CeNiGe in No. 194 was studied in DFT (r2SCAN), where its formation energy from the elements equals -0.75 eV/atom.
MnCuGe in No. 156 was studied in DFT (r2SCAN), where its formation energy from the elements equals 0.02 eV/atom.